At the r²SCAN+rVV10 level, the reaction Si-N + H2S → Si-SH + H-N of one molecule with one Si-N bond in a-Si2N2O (at one 1.69 Å bond picked as typical, with the attacked Si bonded to 3 N and 1 O, and the leaving N to 3 Si at angles of 121° and 139° to the bond, at the transition state) (remark: a learned potential made the glass; other bonds change too; the attacked bond doesn't fully break) shows an imaginary normal-mode frequency with the remainder of the glass matrix immobilized of 1099 cm-1, a separation between the Si under attack and the departing N of 1.78 Å, a distance between the attacked Si and the S of the molecule of 2.38 Å, a S(molecule)–H(transferred) distance of 1.52 Å and a distance between the leaving N and the transferred H of 1.49 Å.